Calculated properties

| Crystal | Case | Theory | Remark | Result |
|---|---|---|---|---|
| bilayer of HfSSe (Se-Hf-S from the bottom) on GaSe sliding from AbbA BcA to AbbA CaB stacking | sites labeled bottom to top, uppercase for anions and lowercase for cations, strained to the same lattice parameter | DFT (LDA) | not checked against measurements | in-plane lattice constant 3.663 Å; change in the vacuum-to-vacuum electric potential difference, top minus bottom 138.4 mV; switchable 2D polarization (half the absolute change in out-of-plane dipole moment per unit area) 0.613 pC/m; interlayer sliding barrier from the AbbA BcA stacking 24.17 meV per unit cell; sliding barrier per area (out of AbbA BcA stacking) 2.080 meV/Å²; barrier to interlayer sliding from the AbbA CaB stacking order 6.10 meV per unit cell |
| a bilayer of PtSSe (Se-Pt-S from the bottom) on H-MoTe2 sliding from AbA BaC to AbA CbA stacking | sites lettered from the bottom, anions in capitals, strained to a common lattice | r²SCAN+rVV10 | not checked against measurements | in-plane lattice constant 3.571 Å; biaxial strain of the H-MoTe2 layer 0.99 %; biaxial strain of the PtSSe (Se-Pt-S from the bottom) layer -0.98 %; unsigned potential step across a free-standing PtSSe layer on this lattice 0.736 V; change in the vacuum-to-vacuum electric potential difference, top minus bottom -24.3 mV; switchable 2D polarization (half the absolute change in out-of-plane dipole moment per unit area) 0.108 pC/m |
| a bilayer of ZrSSe (S-Zr-Se from the bottom) on HfSe2 sliding from AbC AbC to AbC BcA stacking | sites lettered from the bottom, anions in capitals, strained to a common lattice | r²SCAN+rVV10 | not checked against measurements | in-plane lattice constant 3.741 Å; biaxial strain Δa/a_0 of the HfSe2 sheet -0.20 %; biaxial strain of the ZrSSe (S-Zr-Se from the bottom) layer 0.21 %; unsigned potential step across a free-standing ZrSSe layer on this lattice 0.076 V; change in the vacuum-to-vacuum electric potential difference, top minus bottom -39.7 mV; switchable 2D polarization (half the absolute change in out-of-plane dipole moment per unit area) 0.176 pC/m |
| a 4-layer stack of GaSe in AbbA CaaC AbbA BccB stacking | sites lettered from the bottom, anions in capitals | r²SCAN+rVV10 | - | a (constrained to the monolayer lattice constant a_ML) 3.751 Å |
| α-In2Se3-type In2SeTe2 monolayer ordered Se-In-Te-In-Te upward | relaxed from polar initial positions, fourfold metal on the lower side, sixfold on the upper | r²SCAN+rVV10 | another form is lower than the polar one | in-plane lattice constant 4.216 Å |
| bilayer of MoSSe (S-Mo-Se from the bottom) on MoSSe (Se-Mo-S from the bottom) sliding from AbA BcB to AbA CaC stacking | +4% equibiaxial strain, bottom-up stacking notation, uppercase anions | optB86b-vdW | not checked against measurements | a (fixed at the monolayer value for the given strain) 3.354 Å; change in the vacuum-to-vacuum electric potential difference, top minus bottom 163.0 mV; switchable 2D polarization (half the absolute change in out-of-plane dipole moment per unit area) 0.722 pC/m; 2D elastic tensor component C11 of one layer 94.4 N/m; 2D elastic tensor component C12 of one layer 22.3 N/m |
| a 4-layer stack of MoSi2N4 in AbBcBbA BcCaCcB CaAbAaC BcCaCcB stacking | sites lettered from the bottom, anions in capitals | optB86b-vdW | not checked against measurements | a (constrained to the monolayer lattice constant a_ML) 2.903 Å; ΔV (top vacuum − bottom vacuum) 138.3 mV; OOP 2D polarization (positive when pointing up) 1.225 pC/m |
| AbA/BcB/CaC/AbA/CaC/BcB-stacked 6-layer MoS2 | sites labeled bottom to top, uppercase for anions and lowercase for cations | DFT (LDA) | not checked against measurements | a (constrained to the monolayer lattice constant a_ML) 3.120 Å; ΔV (top vacuum − bottom vacuum) -82.5 mV; OOP 2D polarization (positive when pointing up) -0.730 pC/m |
| 6L WSe2 (AbA/CaC/AbA/BcB/CaC/AbA) | sites labeled bottom to top, uppercase for anions and lowercase for cations | DFT (LDA) | not checked against measurements | a (constrained to the monolayer lattice constant a_ML) 3.252 Å; ΔV (top vacuum − bottom vacuum) -196.9 mV; OOP 2D polarization (positive when pointing up) -1.743 pC/m |
| bilayer of GaSe-type GaInS2 (S-In-Ga-S from the bottom) on GaSe-type GaInS2 (S-Ga-In-S from the bottom) sliding from AbbA BccB to AbbA CaaC stacking | sites labeled bottom to top, uppercase for anions and lowercase for cations | optB86b-vdW | not checked against measurements | a (constrained to the monolayer lattice constant a_ML) 3.724 Å; change in the vacuum-to-vacuum electric potential difference, top minus bottom 6.7 mV; switchable 2D polarization (half the absolute change in out-of-plane dipole moment per unit area) 0.030 pC/m; interlayer shear strength 297 MPa; 2D elastic tensor component C11 of one layer 70.1 N/m; 2D elastic tensor component C12 of one layer 18.3 N/m |
| parallel GaS bilayer along the AbbA BccB → AbbA CaaC sliding path | +2% equibiaxial strain, bottom-up stacking notation, uppercase anions | optB86b-vdW | not checked against measurements | a (fixed at the monolayer value for the given strain) 3.664 Å; change in the vacuum-to-vacuum electric potential difference, top minus bottom 20.6 mV; switchable 2D polarization (half the absolute change in out-of-plane dipole moment per unit area) 0.091 pC/m; interlayer shear strength 314 MPa; 2D elastic tensor component C11 of one layer 75.1 N/m; 2D elastic tensor component C12 of one layer 14.8 N/m |
| a CuInP2S6-type monolayer of AgBiP2Se6 | relaxed from a polar start, dipole pointing up | r²SCAN+rVV10 | - | in-plane lattice constant 6.661 Å |